Calculated properties

formula	space group	case	theory	remark	result
elementary step *Mo((CH3)3CN)(N(CH3)2) → *Mo(N(CH3)2) + *(CH3)3CN over Mo(110)	-	-	RPBE//rev-vdW-DF2	this method puts whole depositions too far uphill	reaction energy at infinite separation of the adsorbed species -0.32 eV
solid Si3NH9 (SMILES [SiH3]N([SiH3])[SiH3])	-	molecular solid, space group: P-1, formula units per primitive cell: 2	rev-vdW-DF2	this method missed its lab check on differences between like compounds; this functional's sublimation energies depend on the pseudopotentials	static sublimation energy without vibrational contributions 59.5 kJ mol⁻¹; Δ_subH at 298 K 54.2 kJ mol⁻¹; energy cost of breaking up the lattice into free molecules without geometry relaxation 59.8 kJ mol⁻¹; molecular relaxation energy (gas-phase minimum minus isolated molecule at its crystal geometry) -0.2 kJ mol⁻¹
hexagonal Ru	P63/mmc	γ-line for a rigid shift of 1/3[-12-10] on the (10-10) plane, ε⊥ = +3% (tension positive), energies as enthalpies at the resulting constant normal stress	RPBE on r2SCAN geometries	not checked against measurements	unstable stacking energy, atoms relaxed laterally as well as along the fault normal 755 mJ/m²
zinc blende SiGe	F-43m	interstitial boron atom, an ordered alloy, charge 0, spin 1/2, about Cs symmetry, nucleus: Si with 4 Ge at 2.32 to 2.41 Å, 2.32 Å from the atom with the most spin, mean of 2 alike	r2SCAN on HSE06 geometries	this charge is never the stable one; the isotropic part lacks core polarization	²⁹Si a_iso -22.8 MHz; anisotropic part b of the silicon-29 hyperfine interaction (where A∥ = a + 2b) -1.68 MHz